Calculated properties

TASK on r2SCAN geometries run on Ce-doped MgZnO2 (Pmc2₁), 12.5% Ce_Mg, 2.6×10²¹ cm⁻³, ordered alloy, periodic array of neutral dopants, at the undoped r2SCAN lattice, no spin-orbit coupling (remark: not checked against measurements) finished: mean energy of the lowest majority-spin Ce f level in the conduction band (above the valence band edge) = 4.73 eV, bottom of the lowest majority-spin Ce f level in the conduction band (above the valence band edge) = 4.56 eV, top of the lowest majority-spin Ce f level in the conduction band (above the valence band edge) = 5.19 eV, filling of the lowest majority-spin Ce f level in the conduction band = 80 %, share on Ce of the lowest majority-spin Ce f level in the conduction band = 86 %